Formula, Space group, Case, Method, Remark, Result
"hydroxylated wurtzite ZnO(0001), with 5.6 bridging OH per nm²", -, "In atom (in C2H6InO; bonded to O and C, and to 2 O of the surface) of the adsorbed product of the step O-InEt2* + H2O → O-InEt(OH)* + C2H6 (earlier: InEt3 binds at O-H and loses Et as C2H6), coverage 0.92 per nm²", r2SCAN on r2SCAN+rVV10 geometries, the slab has an unscreened polarization field; the product may have lower forms, "ground-state q_Bader(In) 1.60 e; Bader charge on core-ionised In, counting the hole's positive charge 1.98 e; ΔN_Bader of the adsorbate (core-hole state minus ground state, overestimates charge transfer) 0.33"
(101)-oriented alpha-cristobalite SiO2 with 4.9 Q3 Si-OH surface sites per nm², -, "band of the Hf-O stretch of OH bonded to Hf (mixed with the Ti-O stretch of O bonded to C, Hf and Ti; Hf-O stretch of O bonded to Hf and Ti; 2 modes per cell) at the reacting site after the step Hf-O-H* + Ti(OMe)4 → Hf-O-Ti(OMe)3* + MeOH (earlier: HfCl4 binds at O-H and loses Cl as HCl, then H2O replaces the grafted group's Cl with OH, releasing HCl (three times)), A_cell = 1.6 nm²", rev-vdW-DF2, "such values missed their lab check in r2SCAN+rVV10; the product may have lower forms; less sure, as it couples to atoms that were held", intensity-weighted mean harmonic frequency 511 cm⁻¹
O vacancy near the interface of a-Al2O3 on ML WSe2, -, "at a depth of 2.1 Å in amorphous Al2O3 from interface 1, 3-fold coordinated by Al", HSE06+D3(BJ), one site in one model; not converged with the cell's size; a lower structure may be missing; this method missed its lab check, effective correlation energy U for defect charge q = +1 -0.83 eV
AlOs, Pm-3m, vanadium dopant on an Al site, DFT (r2SCAN), not checked against measurements, solution energy of V relative to bulk V and bulk Al -0.54 eV
Al2Pt, Fm-3m, "CaF2-type, (111) biaxial tension, equal in-plane strains, zero out-of-plane normal stress", DFT (r2SCAN), -, perpendicular strain ε_⊥ at an in-plane biaxial strain of 0.8% -0.8 %; perpendicular strain ε_⊥ at an in-plane biaxial strain of 2% -2.0 %; perpendicular strain ε_⊥ at an in-plane biaxial strain of 4% -3.7 %; perpendicular strain ε_⊥ at an in-plane biaxial strain of 6% -5.3 %
Ti, P63/mmc, "Fe migration by the vacancy mechanism, on Ti's site, paired with a vacancy of Ti", DFT (r2SCAN), not checked against measurements, solute–vacancy binding enthalpy at 0 K (positive when the pair is bound) 0.14 eV
dimerized 2×1 (100) surface of Si0.5Ge0.5 with one hydrogen atom chemisorbed on each dimer atom, -, "band of the antisymmetric deformation of CH3 bonded to Si (6 modes per cell) at the reacting site after the step Si-H* + SiMe3(NMe2) → Si-SiMe3* + HNMe2, A_cell = 1.2 nm²", DFT (PBEsol), not checked against measurements; one random arrangement of the alloy; the product may have lower forms, IR intensity per cell from the dynamic dipole normal to the surface 6.4 km/mol
polar orthorhombic (Pca21) HfO2 with Ca on 6.25% of the cation sites and compensating vacancies on 3.12% of the O sites, -, "(111) film at -2% biaxial strain, one quasi-random Hf30Ca2O62 cell, uniform polarization reversal with the polar and spacer layers swapping roles", r2SCAN+rVV10, not checked against measurements, activation barrier for ferroelectric switching 70.1 meV per formula unit; total energy change on polarization reversal with the dopant configuration frozen 52.0 meV per formula unit; spontaneous polarization P_s (half the switched charge along c) 50.2 μC/cm2; P_s (⊥ film plane) 29.8 μC/cm2